Calculated properties

KNaC2N2 in Pmc21
functional: LDA
remark: doubtful: it includes the strain energy of another functional's geometry
E_f: -0.12 eV per atom